Relaxed structures from a DFT study of these cases:
- a Ga vacancy with added H near the interface of Al2O3 on As-terminated In0.5Ga0.5As(001)
- a Ga vacancy near the interface of Al2O3 on As-terminated In0.5Ga0.5As(001)

They can include metastable forms and reference structures, such as a clean host or a free molecule. Learned potentials proposed many of the starting structures, and made any amorphous part.

A periodic cell (Al58As56Ga23H5In24O81, charge +2), relaxed in r2SCAN:
247
Lattice="11.849 0 0 0 11.7451 0 -0.5169 -0.4714 31.2563" pbc="T T T"
As 7.96 2.063 0.243
As 4.16 4.716 0.214
As 0.968 0.708 0.276
As 8.2 7.741 0.272
As 10.689 4.852 0.421
H 5.254 5.76 0.38
As 0.703 6.522 0.476
As 9.664 9.72 0.644
As 3.642 9.482 0.729
In 5.986 8.796 1.525
In 0 2.77 1.588
In 5.771 2.983 1.672
Ga 2.688 11.553 1.733
Ga 8.576 0.032 1.752
Ga 2.634 5.719 1.88
Ga 9.072 5.955 1.901
In 11.746 8.632 1.888
As 4.179 1.37 3.059
As 10.118 1.431 3.128
As 7.429 4.459 3.118
As 4.165 7.293 3.102
As 1.463 4.143 3.313
As 1.411 10.169 3.346
As 7.342 10.216 3.265
As 10.2 7.323 3.538
Ga 8.736 2.882 4.601
In 11.626 -0.052 4.706
In 5.715 -0.042 4.665
Ga 2.905 2.785 4.707
In 5.803 5.834 4.67
Ga 2.841 8.684 4.695
In -0.062 5.686 4.793
Ga 8.739 8.793 4.813
As 7.383 1.404 6.092
As 4.229 4.317 6.148
As 4.18 10.175 6.136
As 1.479 1.362 6.157
As 10.091 4.277 6.17
As 1.5 7.236 6.196
As 7.38 7.272 6.215
As 10.109 10.23 6.246
Ga 8.729 -0.038 7.627
In -0.116 2.851 7.639
In 5.845 2.857 7.625
Ga 2.864 5.782 7.629
Ga 2.813 11.603 7.604
Ga 8.813 5.794 7.668
In 5.771 8.749 7.66
In 11.717 8.7 7.669
As 4.219 1.317 9.025
As 10.11 1.393 9.083
As 1.485 4.348 9.098
As 7.421 4.344 9.094
As 4.171 7.265 9.104
As 1.448 10.201 9.119
As 7.398 10.212 9.092
As 10.203 7.218 9.225
Ga 2.822 2.761 10.43
Ga 8.814 2.895 10.545
In 5.8 5.813 10.527
In -0.163 -0.069 10.578
In 5.876 -0.041 10.591
Ga 8.736 8.733 10.579
Ga 2.84 8.76 10.568
In 0.027 5.763 10.783
As 4.355 4.067 11.832
As 1.389 1.5 11.978
As 7.45 1.475 12.038
As 7.308 7.282 12.041
As 4.211 10.226 11.962
As 10.074 10.222 12.029
As 10.143 4.282 12.1
As 1.66 7.386 12.285
H 3.389 4.88 12.653
Ga 2.765 -0.05 13.275
Ga 8.678 5.766 13.413
Ga 8.768 0 13.508
In 11.624 8.756 13.525
In 5.821 2.792 13.611
In 5.576 8.604 13.566
In -0.085 2.913 13.689
As 3.299 7.01 14.269
As 4.094 1.281 14.821
As 7.334 10.263 14.822
As 1.314 10.436 14.769
As 10.002 7.148 14.881
As 7.336 4.413 15.047
As 10.142 1.398 15.148
As 1.475 4.367 15.235
Ga 2.678 8.797 15.943
Ga 8.75 8.802 16.217
Ga 2.66 2.534 16.408
In 5.545 11.487 16.359
Ga 8.672 2.896 16.502
In 11.506 5.747 16.552
In -0.164 -0.178 16.673
In 5.722 5.516 16.85
As 0.678 8.018 17.416
As 6.471 7.962 17.4
As 4.439 9.45 17.637
H 8.383 0.271 17.712
As 2.097 0.564 17.802
As 7.27 1.301 17.774
As 4.502 3.392 17.784
As 10.553 9.473 17.882
As 9.923 4.487 18.263
H 1.139 7.875 18.854
Al 2.967 3.926 19.467
O 9.587 -0.248 19.726
O 1.369 4.647 19.752
O 6.807 5.884 19.758
Al 6.845 7.851 19.849
Al -0.206 3.736 19.868
O -0.029 1.95 19.966
Al 8.568 5.7 19.968
Al 1.54 1.04 20.099
O 6.879 9.639 20.101
Al 7.447 1.722 20.213
O 4.54 0.325 20.293
O 8.695 7.481 20.38
Al 10.377 1.037 20.505
O 9.111 2.322 20.523
O 3.785 5.155 20.547
Al 8.319 10.644 20.484
O 2.718 2.464 20.645
O 6.069 2.769 20.708
Al 5.654 10.846 20.721
Al 4.472 1.935 20.766
Al 5.433 5.746 20.869
O 7.148 0.148 21.01
Al 2.095 5.831 21.046
O 5.418 7.519 21.059
O 1.121 -0.14 21.292
O 2.606 7.504 21.419
O 11.107 3.864 21.59
O 8.685 4.947 21.589
O 0.36 6.374 21.609
Al 9.809 8.22 21.644
O -0.337 8.873 21.847
O 9.089 9.843 21.858
Al 9.306 3.319 22.015
Al 4.113 8.306 22.021
O 4.729 10.022 22.043
O 10.476 0.713 22.279
O 6.201 5.123 22.387
Al 1.051 7.834 22.406
Al 0.631 10.38 22.377
O 4.381 2.631 22.498
Al 6.145 3.318 22.461
O 1.961 4.738 22.499
O 7.766 2.542 22.642
Al 0.16 4.97 22.636
Al 2.686 3.179 22.775
Al 7.888 5.887 22.92
O 9.264 7.137 22.973
O 1.913 9.376 23.047
Al 9.71 10.817 23.207
O 1.212 2.392 23.324
Al 11.38 1.814 23.35
Al 4.774 10.952 23.613
O 5.872 0.723 23.739
O 10.074 2.98 23.673
O 4.087 7.697 23.724
O 11.386 10.705 23.82
O 8.456 -0.006 24.009
Al 7.46 1.452 24.002
O 3.516 0.484 24.138
O 1.211 7.275 24.109
O 7.073 7.049 24.22
O 6.084 3.134 24.311
O 11.427 5.143 24.327
Al 4.619 1.912 24.44
O 8.286 4.836 24.38
O 6.119 9.989 24.394
O 9.041 9.412 24.519
O 3.204 3.267 24.626
Al 8.8 7.691 24.615
Al 2.561 8.539 24.58
Al 5.381 7.163 24.79
Al 9.933 4.275 24.899
O 3.75 9.936 24.873
O -0.073 1.368 25.034
Al 7.707 10.424 24.974
Al 6.662 4.595 25.118
Al 1.496 2.352 25.227
O 5.105 5.457 25.277
Al 0.802 6.046 25.336
Al -0.154 -0.33 25.404
Al 2.998 -0.333 25.692
O 7.892 1.637 25.797
Al 3.593 4.583 25.813
O 2.465 5.865 25.948
O 9.568 6.938 25.95
Al 5.309 9.819 26.014
O 1.333 10.701 25.956
O 2.437 1.266 26.299
O 4.933 1.921 26.266
O 0.964 3.649 26.257
O 5.326 8.059 26.331
O 2.227 8.4 26.349
O 9.846 3.427 26.444
O 10.301 -0.015 26.496
Al 9.529 1.628 26.585
O 7.103 10.235 26.614
Al 6.551 2.285 26.76
O 6.81 4.051 26.762
O 0.291 6.659 26.935
O 4.388 11.063 26.914
Al 10.578 7.513 27.243
O 11.145 9.206 27.287
Al 1.133 9.51 27.368
Al 3.497 1.992 27.54
O 3.512 3.811 27.453
Al 2.148 6.933 27.486
Al 1.095 3.606 27.993
Al 10.623 10.781 28.006
Al 5.213 7.569 28.058
Al 9.688 3.669 28.286
O 3.838 6.48 28.256
Al 7.686 9.982 28.274
O 9.377 1.892 28.362
O 6.893 1.969 28.426
Al 6.755 4.796 28.359
O 6.594 6.534 28.45
O 8.398 8.426 28.374
O 0.464 11.082 28.414
O 1.85 2.085 28.639
O 11.344 4.064 28.694
O 1.687 5.241 28.709
O 1.774 8.391 28.7
O 9.049 11.074 28.745
Al 4.747 11.174 28.675
O 8.463 4.864 28.776
O 10.329 6.718 28.835
O 4.704 9.094 28.82
O 4.442 1.291 28.915
Al 3.617 4.843 28.973
O 6.541 11.128 29.041
Al 8.44 6.817 29.085
Al 8.009 0.773 29.203
O 5.421 4.045 29.224
O 2.98 10.975 29.248
Al -0.085 5.704 29.32
Al 1.562 0.413 29.374
Al 3.067 9.206 29.606
Al 5.669 2.304 29.695
H 9.56 9.437 30.467

A periodic cell (Al58As56Ga23H5In24O81, charge +3, net moment 1 μB), relaxed in r2SCAN:
247
Lattice="11.849 0 0 0 11.7451 0 -0.5169 -0.4714 31.2563" pbc="T T T"
As 7.967 2.047 0.246
As 4.165 4.701 0.227
As 0.957 0.725 0.28
As 8.193 7.715 0.297
As 10.716 4.878 0.438
H 5.254 5.752 0.38
As 0.732 6.543 0.492
As 9.648 9.703 0.645
As 4.02 9.91 0.667
In 0.004 2.788 1.584
In 5.803 2.991 1.686
In 6.03 8.644 1.708
Ga 8.584 0.021 1.756
Ga 2.682 11.674 1.763
Ga 2.65 5.7 1.896
Ga 9.095 5.96 1.922
In 11.732 8.635 1.894
As 4.214 1.406 3.104
As 10.144 1.416 3.123
As 7.468 4.449 3.133
As 4.199 7.237 3.15
As 1.475 4.134 3.332
As 1.48 10.141 3.299
As 7.383 10.214 3.304
As 10.221 7.325 3.562
Ga 8.773 2.867 4.604
In 11.683 -0.07 4.672
In 5.743 -0.045 4.686
Ga 2.934 2.801 4.739
In 5.839 5.805 4.693
Ga 2.888 8.684 4.702
In -0.039 5.685 4.807
Ga 8.776 8.801 4.845
As 7.415 1.403 6.103
As 1.509 1.343 6.161
As 4.261 4.314 6.177
As 10.118 4.268 6.179
As 1.538 7.236 6.193
As 7.416 7.267 6.228
As 4.214 10.169 6.154
As 10.171 10.234 6.248
Ga 8.772 -0.039 7.62
In -0.086 2.836 7.636
In 5.868 2.847 7.634
Ga 2.894 5.783 7.638
Ga 2.839 11.585 7.623
Ga 8.842 5.788 7.671
In -0.085 8.696 7.673
In 5.808 8.738 7.672
As 4.234 1.318 9.027
As 10.143 1.386 9.086
As 1.511 4.344 9.096
As 7.44 4.345 9.094
As 4.199 7.262 9.115
As 7.442 10.211 9.085
As 10.24 7.221 9.223
As 1.485 10.174 9.153
Ga 2.842 2.762 10.437
Ga 8.834 2.893 10.523
In 5.828 5.812 10.535
In -0.136 -0.084 10.579
In 5.891 -0.05 10.562
Ga 2.887 8.731 10.613
Ga 8.78 8.736 10.576
In 0.062 5.76 10.782
As 4.372 4.071 11.841
As 1.401 1.496 11.978
As 7.465 1.466 12
As 7.329 7.314 12.026
As 4.24 10.242 11.965
As 10.135 10.193 12.048
As 10.149 4.297 12.068
As 1.759 7.317 12.356
H 3.408 4.873 12.674
Ga 2.784 -0.041 13.275
Ga 8.686 5.776 13.381
Ga 8.772 -0.009 13.46
In 5.861 2.786 13.592
In -0.156 8.705 13.553
In 5.648 8.67 13.566
In -0.109 2.906 13.652
As 3.52 7.113 14.443
As 4.114 1.284 14.818
As 7.361 10.306 14.836
As 1.367 10.427 14.798
As 9.989 7.156 14.881
As 7.306 4.478 14.997
As 10.049 1.458 15.083
As 1.43 4.438 15.103
Ga 2.732 8.854 16.058
Ga 8.71 8.786 16.228
Ga 2.717 2.712 16.266
In 5.59 -0.213 16.374
In 5.399 5.741 16.396
In 11.487 -0.237 16.505
Ga 8.624 2.988 16.511
In 11.502 5.747 16.532
As 0.686 8.013 17.431
As 6.457 7.955 17.398
As 1.708 0.902 17.641
As 4.492 3.62 17.638
H 8.37 0.371 17.727
As 4.514 9.512 17.704
As 7.245 1.389 17.785
As 10.546 9.461 17.881
As 9.938 4.493 18.264
H 1.096 7.857 18.882
Al 2.983 3.947 19.407
O 9.569 -0.256 19.718
O 1.371 4.635 19.753
O 6.813 5.892 19.777
Al -0.197 3.723 19.872
Al 6.839 7.825 19.853
O -0.023 1.93 19.963
Al 8.568 5.697 19.965
Al 1.559 1.027 20.075
O 6.876 9.613 20.096
Al 7.415 1.727 20.237
O 4.491 0.283 20.285
O 2.758 2.414 20.432
O 8.708 7.477 20.365
Al 10.364 1.03 20.495
O 9.096 2.312 20.521
O 3.778 5.134 20.549
Al 8.302 10.635 20.48
O 5.999 2.739 20.716
Al 5.625 10.808 20.695
Al 4.425 1.877 20.816
Al 5.423 5.738 20.858
O 7.112 0.133 20.983
Al 2.091 5.811 21.043
O 5.4 7.51 21.056
O 1.162 -0.175 21.244
O 2.595 7.486 21.419
O 11.106 3.84 21.595
O 8.681 4.94 21.588
O 0.345 6.365 21.603
Al 9.806 8.211 21.637
O -0.339 8.868 21.834
O 9.084 9.836 21.849
Al 9.29 3.31 22.012
Al 4.098 8.29 22.025
O 4.718 10.005 22.045
O 10.496 0.709 22.265
O 6.182 5.11 22.382
Al 1.044 7.825 22.402
Al 0.637 10.373 22.355
O 4.299 2.628 22.505
Al 6.102 3.311 22.46
O 1.942 4.746 22.518
O 7.732 2.534 22.617
Al 0.134 4.973 22.636
Al 2.681 3.246 22.94
Al 7.872 5.878 22.915
O 9.255 7.128 22.967
O 1.909 9.366 23.043
Al 9.707 10.798 23.202
Al 11.369 1.818 23.353
O 1.211 2.392 23.368
Al 4.761 10.938 23.612
O 5.853 0.724 23.716
O 10.047 2.969 23.671
O 4.072 7.681 23.729
O 11.389 10.697 23.802
O 8.449 -0.013 23.99
Al 7.447 1.44 23.984
O 1.194 7.273 24.11
O 3.508 0.471 24.159
O 7.062 7.047 24.208
O 6.05 3.128 24.303
O 11.411 5.132 24.33
O 8.264 4.825 24.377
O 6.113 9.996 24.398
Al 4.612 1.889 24.469
O 9.039 9.408 24.51
Al 8.79 7.684 24.608
Al 2.547 8.529 24.588
O 3.207 3.272 24.693
Al 5.375 7.157 24.788
Al 9.911 4.269 24.899
O 3.74 9.919 24.878
O -0.11 1.352 25.043
Al 7.706 10.421 24.973
Al 6.645 4.578 25.122
Al 1.451 2.32 25.28
O 5.099 5.455 25.295
Al 0.779 6.05 25.338
Al -0.175 -0.356 25.397
Al 2.988 -0.354 25.704
O 7.876 1.623 25.784
Al 3.596 4.595 25.862
O 9.55 6.93 25.95
O 2.438 5.851 25.959
Al 5.309 9.808 26.015
O 1.315 10.687 25.959
O 2.424 1.245 26.321
O 4.926 1.905 26.283
O 0.932 3.626 26.288
O 5.323 8.049 26.331
O 9.828 3.415 26.439
O 2.212 8.387 26.365
O 10.273 -0.045 26.485
Al 9.519 1.61 26.57
O 7.105 10.22 26.613
Al 6.546 2.265 26.769
O 6.797 4.031 26.764
O 0.27 6.653 26.936
O 4.39 11.054 26.911
Al 10.556 7.497 27.251
O 11.128 9.19 27.294
Al 1.111 9.498 27.376
O 3.502 3.802 27.48
Al 2.119 6.914 27.501
Al 3.484 1.983 27.559
Al 1.072 3.599 28.02
Al 10.6 10.766 28.002
Al 5.2 7.551 28.054
O 9.367 1.869 28.349
Al 9.672 3.649 28.278
O 3.82 6.465 28.261
Al 7.674 9.964 28.278
O 6.887 1.956 28.435
Al 6.743 4.776 28.364
O 8.379 8.406 28.385
O 0.436 11.075 28.417
O 6.578 6.514 28.454
O 1.838 2.08 28.653
O 11.319 4.046 28.714
O 1.663 5.235 28.726
O 1.752 8.378 28.724
Al 4.74 11.173 28.67
O 8.449 4.842 28.782
O 10.31 6.702 28.845
O 4.686 9.077 28.811
O 9.036 11.054 28.754
O 4.433 1.28 28.929
Al 3.605 4.833 28.996
O 6.529 11.114 29.039
Al 8.421 6.796 29.09
Al 8.002 0.755 29.204
O 5.413 4.03 29.237
O 2.952 10.972 29.203
Al 1.536 0.409 29.366
Al -0.117 5.682 29.355
Al 3.053 9.213 29.577
Al 5.665 2.291 29.707
H 9.547 9.403 30.466

A periodic cell (Al58As56Ga23H5In24O81, charge +4), relaxed in r2SCAN:
247
Lattice="11.849 0 0 0 11.7451 0 -0.5169 -0.4714 31.2563" pbc="T T T"
As 7.956 2.057 0.217
As 4.16 4.747 0.209
As 0.639 6.582 0.235
As 8.322 7.812 0.232
As 0.956 0.726 0.322
H 5.243 5.807 0.345
As 10.67 4.883 0.353
As 9.751 9.818 0.63
As 3.784 9.549 0.942
In 6.244 8.902 1.466
In 0.03 2.87 1.563
In 5.757 3.04 1.647
Ga 2.505 5.83 1.684
Ga 8.624 0.116 1.767
In 11.805 8.642 1.819
Ga 9.155 6.011 1.893
Ga 2.618 11.661 1.873
As 3.921 7.672 2.668
As 4.199 1.459 3.091
As 10.134 1.567 3.117
As 7.457 4.535 3.05
As 1.487 4.288 3.266
As 7.413 10.327 3.298
As 1.319 10.262 3.381
As 10.246 7.412 3.521
Ga 8.763 2.995 4.621
In 5.747 0.056 4.69
In 11.615 0.137 4.741
Ga 2.93 2.937 4.671
Ga 2.8 8.829 4.669
In -0.03 5.783 4.799
In 6.046 5.859 4.789
Ga 8.839 8.925 4.811
As 7.405 1.524 6.104
As 4.234 4.515 6.107
As 4.199 10.27 6.133
As 1.517 1.523 6.162
As 10.123 4.393 6.191
As 1.535 7.347 6.187
As 7.47 7.461 6.266
As 10.161 10.363 6.276
Ga 2.845 -0.008 7.6
Ga 8.761 0.091 7.649
In 5.856 3.027 7.592
In -0.072 2.999 7.685
Ga 2.887 5.95 7.674
Ga 8.876 5.921 7.707
In -0.063 8.833 7.683
In 5.796 8.897 7.708
As 4.222 1.501 8.992
As 10.167 1.504 9.101
As 7.448 4.475 9.091
As 7.449 10.352 9.135
As 1.511 4.526 9.168
As 4.199 7.41 9.163
As 1.503 10.321 9.156
As 10.271 7.37 9.256
In 5.853 0.138 10.531
Ga 2.841 2.906 10.472
Ga 8.856 3.027 10.518
In 5.851 5.95 10.547
In -0.108 0.051 10.608
Ga 8.807 8.864 10.624
Ga 2.906 8.924 10.659
In 0.075 5.964 10.894
As 4.383 4.225 11.862
As 1.426 1.603 12.034
As 7.466 1.596 11.971
As 7.355 7.437 12.047
As 4.292 10.398 11.996
As 10.169 4.404 12.096
As 10.177 10.342 12.12
As 1.77 7.638 12.544
H 3.431 5.038 12.703
Ga 2.9 0.148 13.322
Ga 8.716 5.904 13.393
Ga 8.709 0.102 13.455
In 5.943 2.969 13.571
In 5.702 8.839 13.577
In -0.11 3.003 13.709
In -0.19 8.977 13.823
As 3.64 7.355 14.519
As 4.25 1.443 14.81
As 7.395 10.38 14.902
As 9.941 1.573 15.042
As 1.465 4.549 15.048
As 7.323 4.643 15.034
As 10.011 7.228 14.967
As 1.654 10.779 15.229
Ga 2.676 2.761 16.165
In 5.25 5.802 16.31
Ga 8.651 8.776 16.311
Ga 2.84 8.929 16.275
In 5.617 -0.126 16.404
Ga 8.588 3.104 16.527
In 11.551 5.751 16.562
In 11.035 -0.122 16.685
As 1.6 0.711 17.254
As 6.427 7.938 17.423
As 0.711 8.04 17.494
As 4.462 3.643 17.579
H 8.385 0.469 17.704
As 7.248 1.476 17.796
As 4.633 9.616 17.852
As 10.51 9.41 17.971
As 9.976 4.474 18.278
H 1.084 7.898 18.956
Al 2.972 3.895 19.356
O 9.532 11.439 19.698
O 0.001 1.809 19.834
O 1.362 4.555 19.768
O 6.813 5.808 19.782
Al 1.564 0.84 19.88
Al -0.183 3.614 19.873
Al 6.837 7.732 19.866
Al 8.572 5.617 19.965
O 6.886 9.506 20.132
O 2.746 2.253 20.162
O 4.425 0.177 20.292
Al 7.407 1.671 20.256
O 8.707 7.394 20.349
Al 10.381 0.955 20.465
O 9.11 2.237 20.513
Al 8.277 10.57 20.476
O 3.761 5.028 20.559
Al 5.573 10.691 20.627
O 5.954 2.654 20.692
Al 4.372 1.789 20.756
Al 5.408 5.643 20.846
O 7.062 0.055 20.925
Al 2.075 5.71 21.064
O 5.375 7.412 21.055
O 1.141 11.422 21.091
O 2.567 7.383 21.442
O 11.144 3.685 21.617
O 8.697 4.857 21.59
O 0.318 6.256 21.644
Al 9.797 8.133 21.612
O -0.346 8.772 21.805
O 9.097 9.77 21.824
Al 9.283 3.222 22.006
Al 4.074 8.195 22.029
O 4.696 9.906 22.029
O 10.53 0.646 22.234
Al 0.638 10.281 22.284
O 4.224 2.55 22.439
Al 6.051 3.217 22.431
O 6.171 5.017 22.372
Al 1.01 7.728 22.425
O 7.7 2.449 22.572
O 1.939 4.671 22.552
Al 0.129 4.864 22.676
Al 7.854 5.79 22.906
O 9.227 7.054 22.94
Al 2.677 3.192 23.008
O 1.895 9.283 23.029
Al 9.717 10.722 23.176
Al 11.367 1.767 23.334
O 1.215 2.319 23.391
Al 4.743 10.851 23.582
O 5.84 0.644 23.687
O 10.018 2.89 23.676
O 4.042 7.6 23.745
O 11.399 10.609 23.76
O 8.445 -0.088 23.943
Al 7.44 1.36 23.95
O 3.499 0.374 24.168
O 7.047 6.974 24.21
O 1.114 7.238 24.168
O 6.009 3.042 24.274
O 8.232 4.744 24.377
O 11.4 5.042 24.377
O 6.092 9.918 24.386
Al 4.607 1.781 24.483
O 9.033 9.342 24.492
Al 8.786 7.616 24.573
Al 2.516 8.462 24.592
O 3.227 3.175 24.721
Al 5.36 7.091 24.797
Al 9.878 4.191 24.904
O 3.73 9.831 24.886
Al 7.692 10.354 24.929
O -0.122 1.252 25.016
Al 6.6 4.493 25.099
Al 1.436 2.199 25.303
O 5.063 5.389 25.296
Al 0.68 6.043 25.425
Al -0.173 11.285 25.364
O 7.895 1.549 25.746
Al 2.978 11.287 25.717
Al 3.557 4.525 25.871
O 9.628 6.885 25.88
O 2.358 5.752 25.976
Al 5.3 9.74 26.01
O 1.306 10.577 25.957
O 2.428 1.133 26.338
O 4.95 1.745 26.277
O 0.936 3.47 26.342
O 9.812 3.346 26.443
O 5.328 7.986 26.353
O 2.19 8.278 26.378
O 10.312 -0.109 26.495
Al 9.537 1.542 26.556
O 7.108 10.177 26.582
Al 6.562 2.164 26.743
O 6.762 3.939 26.742
O 4.336 10.896 26.984
O 0.219 6.549 27.144
Al 10.304 7.593 27.324
O 11.148 9.158 27.332
Al 1.131 9.402 27.407
O 3.557 3.686 27.459
Al 2.175 6.826 27.52
Al 3.515 1.87 27.555
Al 10.68 10.757 28.026
Al 1.088 3.461 28.065
Al 5.203 7.475 28.071
O 3.86 6.353 28.225
O 8.522 8.299 28.158
Al 7.745 9.879 28.209
O 9.4 1.786 28.348
Al 9.682 3.576 28.289
Al 6.736 4.696 28.339
O 6.91 1.824 28.397
O 6.601 6.454 28.462
O 0.531 10.991 28.459
O 1.897 1.97 28.698
O 11.333 4.011 28.674
O 1.737 5.106 28.691
Al 4.761 11.031 28.735
O 9.079 10.97 28.743
O 8.431 4.75 28.761
O 10.216 6.632 28.829
O 1.807 8.286 28.755
O 4.463 1.156 28.928
O 4.697 8.942 28.931
Al 3.622 4.72 28.973
Al -0.069 5.744 28.96
O 6.573 10.957 29.046
Al 8.403 6.716 29.068
Al 8.038 0.668 29.201
O 5.435 3.925 29.228
O 3.033 10.842 29.447
Al 1.614 0.312 29.456
Al 5.699 2.185 29.671
Al 3.073 9.061 29.718
H 9.644 9.541 30.454

A periodic cell (Al58As56Ga23H5In24O81, charge +2), relaxed in r2SCAN:
247
Lattice="11.849 0 0 0 11.7451 0 -0.5169 -0.4714 31.2563" pbc="T T T"
As 0.928 0.743 0.238
As 7.959 2.077 0.245
As 4.166 4.755 0.229
As 8.142 7.771 0.263
As 10.7 4.907 0.419
H 5.28 5.78 0.381
As 0.726 6.567 0.505
As 3.493 9.383 0.649
As 9.633 9.73 0.625
In -0.004 2.802 1.542
In 5.835 8.769 1.528
Ga 2.684 11.511 1.594
Ga 8.556 0.039 1.733
In 5.758 2.99 1.677
Ga 2.672 5.781 1.913
Ga 9.046 5.994 1.868
In 11.735 8.673 1.872
As 4.146 1.353 2.998
As 10.123 1.433 3.091
As 7.433 4.461 3.104
As 4.242 7.255 3.185
As 7.293 10.211 3.197
As 1.468 4.162 3.276
As 1.44 10.184 3.304
As 10.189 7.345 3.509
In 11.633 -0.064 4.643
In 5.709 -0.024 4.606
Ga 2.901 2.782 4.645
Ga 8.739 2.88 4.55
In -0.065 5.698 4.738
In 5.782 5.781 4.678
Ga 2.867 8.705 4.66
Ga 8.706 8.814 4.742
As 1.469 1.365 6.095
As 7.376 1.407 6.059
As 4.226 4.262 6.139
As 10.092 4.282 6.12
As 1.512 7.243 6.141
As 4.184 10.228 6.129
As 7.368 7.283 6.151
As 10.083 10.246 6.186
Ga 2.817 -0.061 7.574
Ga 8.721 -0.025 7.582
In 5.826 2.83 7.6
In 11.712 2.821 7.561
Ga 2.86 5.766 7.554
Ga 8.785 5.816 7.557
In -0.12 8.728 7.558
In 5.796 8.778 7.589
As 1.454 4.325 9.012
As 7.458 4.318 9.017
As 4.211 7.247 9.006
As 1.437 10.249 9.032
As 4.183 1.402 9.084
As 10.112 1.38 9.067
As 10.157 7.263 9.076
As 7.39 10.242 9.08
In 5.845 5.78 10.409
Ga 2.819 8.745 10.367
In 5.798 -0.041 10.548
Ga 2.761 2.874 10.492
Ga 8.786 2.866 10.508
In -0.151 5.703 10.532
Ga 8.804 8.783 10.497
In -0.145 -0.06 10.554
As 4.244 4.354 11.918
As 7.429 7.227 11.908
As 1.516 7.284 11.868
As 4.134 10.163 11.908
As 1.401 1.487 12.015
As 7.367 1.489 12.009
As 10.137 4.242 12.063
As 10.154 10.192 12.051
As 3.427 6.357 13.113
In 5.923 8.851 13.234
Ga 2.768 -0.086 13.302
Ga 8.766 0.029 13.429
Ga 8.721 5.742 13.391
In -0.119 8.615 13.5
In 5.77 2.905 13.573
In -0.088 2.918 13.69
H 2.594 5.569 14.179
As 4.146 1.243 14.796
As 1.379 10.298 14.795
As 10.056 7.099 14.879
As 7.411 10.295 14.852
As 10.049 1.453 15.064
As 7.324 4.471 15.051
As 1.421 4.193 15.392
Ga 8.767 8.741 16.196
In 5.686 -0.162 16.382
Ga 2.677 2.357 16.414
In 11.473 -0.24 16.463
Ga 8.681 2.975 16.505
In 11.564 5.773 16.606
In 5.662 5.524 16.851
Ga 2.461 9.822 16.95
As 6.456 7.97 17.422
As 0.612 8.14 17.646
H 8.462 0.373 17.748
As 4.49 3.374 17.745
As 1.859 0.395 17.781
As 7.336 1.39 17.806
As 10.408 9.518 17.903
As 4.701 9.689 17.962
As 9.95 4.522 18.286
H 0.781 7.89 19.132
Al 2.978 3.927 19.442
O 1.381 4.652 19.741
O 9.583 -0.223 19.767
O 6.825 5.862 19.753
O -0.006 1.944 19.935
Al -0.186 3.733 19.882
Al 6.883 7.825 19.875
Al 8.584 5.681 19.99
Al 1.548 1.002 20.103
O 6.939 9.591 20.133
O 4.476 0.311 20.308
Al 7.439 1.734 20.273
O 8.717 7.457 20.393
Al 10.391 1.059 20.523
O 9.117 2.34 20.53
O 2.726 2.41 20.459
O 3.793 5.147 20.524
Al 8.317 10.652 20.511
Al 5.598 10.783 20.599
O 6.026 2.757 20.718
Al 4.433 1.913 20.794
Al 5.442 5.73 20.86
O 7.091 0.13 20.95
Al 2.105 5.828 21.033
O 5.431 7.499 21.05
O 1.114 -0.146 21.306
O 2.616 7.502 21.396
O 11.127 3.846 21.605
O 8.695 4.946 21.613
O 0.363 6.372 21.587
Al 9.811 8.22 21.662
O -0.335 8.869 21.838
O 9.104 9.849 21.873
Al 9.305 3.317 22.036
Al 4.126 8.296 22.011
O 4.727 10.007 22.01
O 10.492 0.753 22.294
O 6.198 5.118 22.381
Al 1.06 7.834 22.388
Al 0.621 10.375 22.391
O 4.314 2.667 22.485
Al 6.114 3.317 22.465
O 1.968 4.765 22.502
O 7.744 2.529 22.615
Al 0.158 4.987 22.641
Al 2.696 3.262 22.939
Al 7.881 5.891 22.935
O 9.266 7.138 22.985
O 1.911 9.372 23.033
Al 9.704 10.815 23.23
Al 11.379 1.851 23.373
O 1.213 2.438 23.374
Al 4.771 10.957 23.578
O 5.857 0.745 23.717
O 10.055 3.001 23.694
O 4.088 7.691 23.711
O 11.379 10.704 23.823
O 8.443 0.005 24.001
Al 7.446 1.462 24.005
O 3.513 0.497 24.135
O 1.217 7.268 24.083
O 7.068 7.066 24.207
O 6.067 3.14 24.301
O 11.423 5.154 24.326
O 8.267 4.839 24.389
O 6.115 10.009 24.377
Al 4.62 1.904 24.479
O 9.036 9.423 24.523
Al 8.793 7.7 24.623
Al 2.563 8.542 24.567
O 3.224 3.294 24.688
Al 5.38 7.171 24.787
O 3.746 9.943 24.847
Al 9.922 4.305 24.922
O -0.085 1.37 25.045
Al 7.698 10.435 24.972
Al 6.651 4.588 25.133
Al 1.464 2.348 25.283
O 5.108 5.469 25.286
Al 0.794 6.07 25.333
Al -0.17 -0.33 25.413
Al 2.998 -0.33 25.685
O 7.875 1.648 25.797
Al 3.604 4.616 25.867
O 9.562 6.925 25.945
O 1.33 10.713 25.936
O 2.451 5.874 25.951
Al 5.304 9.828 25.998
O 2.441 1.271 26.308
O 4.932 1.934 26.284
O 0.941 3.658 26.281
O 5.317 8.07 26.318
O 2.216 8.409 26.324
O 10.271 -0.009 26.483
O 9.831 3.44 26.455
Al 9.512 1.64 26.595
O 7.095 10.235 26.604
Al 6.547 2.287 26.79
O 6.797 4.053 26.773
O 0.276 6.685 26.913
O 4.397 11.084 26.884
Al 10.561 7.519 27.25
O 11.127 9.218 27.26
Al 1.119 9.525 27.348
O 3.505 3.828 27.482
Al 2.121 6.954 27.491
Al 3.482 2.008 27.567
Al 1.078 3.632 28.017
Al 10.601 10.786 27.997
Al 5.193 7.59 28.053
O 3.821 6.495 28.246
Al 9.674 3.677 28.306
O 8.404 8.428 28.347
Al 7.676 9.983 28.268
O 9.368 1.898 28.367
O 6.892 1.979 28.447
Al 6.742 4.816 28.369
O 6.576 6.553 28.441
O 0.44 11.101 28.378
O 1.84 2.106 28.637
O 11.328 4.074 28.712
O 1.664 5.265 28.724
O 1.755 8.416 28.67
O 9.034 11.077 28.739
Al 4.737 11.185 28.655
O 8.45 4.879 28.78
O 10.324 6.728 28.844
O 4.687 9.129 28.784
O 4.443 1.305 28.921
Al 3.602 4.871 29.001
O 6.532 11.135 29.028
Al 8.43 6.834 29.102
Al 7.994 0.769 29.22
O 5.415 4.06 29.234
O 2.952 11.009 29.174
Al 1.532 0.429 29.352
Al -0.115 5.704 29.381
Al 3.043 9.25 29.585
Al 5.663 2.32 29.715
H 9.546 9.439 30.452
